With PBEsol, we obtain for AgAlGeS4 in I-4, no. 82 a bulk modulus of 39 GPa.